Calculated properties

With DFT-r2SCAN, we obtain for V on CdTe(110) a specific interface energy γ_i of 0.766 J m⁻².

Calculations on NiSi on CdSe(10-10) with DFT-r2SCAN yield a specific interface energy γ_i of 1.51 J m⁻².

Calculations on Cu on ZnS(001) with DFT-r2SCAN yield a specific interface energy γ_i of 1.05 J m⁻².

Calculations on ZrGe on SiGe(001) with DFT-r2SCAN yield a specific interface energy γ_i of 1.34 J m⁻².

With DFT-r2SCAN, we obtain for Pd on BP(001) a specific interface energy γ_i of -0.347 J m⁻².

Calculations on Ta on AlGaAs2(110) with DFT-r2SCAN yield a specific interface energy γ_i of 0.605 J m⁻².

With DFT-r2SCAN, we obtain for ZrN on Ge(001) a specific interface energy γ_i of 1.70 J m⁻².

Calculations on W on InP(110) with DFT-r2SCAN yield a specific interface energy γ_i of 1.79 J m⁻².